Crystal & System & Theory & Remark & Result \\
\hline
Ag substituting for Al at the Σ3 (112)[1-10] symmetric tilt grain boundary in CsCl-type NiAl & 2.49 solute atoms per nm² & r2SCAN & - & minimum Ag-Al distance 2.51 Å; minimum Ag-Ni distance 2.57 Å; net atomic charge of the Ag solute from Bader analysis -0.65 e; segregation-induced normal expansion of the grain boundary, relative to the undecorated boundary 0.04 Å \\
Σ5 (210) symmetric tilt grain boundary about the [001] axis in L12 Al3Sc, with Ag substituting for Al & number of solute atoms per unit GB area = 2.68 nm⁻² & r2SCAN & - & minimum Ag-Al distance 2.52 Å; minimum Ag-Sc distance 3.14 Å; segregation-induced normal expansion of the grain boundary, relative to the undecorated boundary -0.07 Å \\
Ag on the Al site at the Σ3 (112)[1-10] symmetric tilt grain boundary of CsCl-type RuAl & number of solute atoms per unit GB area = 1.15 nm⁻² & r2SCAN & a lower, rearranged form isn't counted & minimum Ag-Al distance 2.55 Å; minimum Ag-Ru distance 2.63 Å; net atomic charge of the Ag solute from Bader analysis -0.40 e; segregation-induced normal expansion of the grain boundary, relative to the undecorated boundary 0.01 Å \\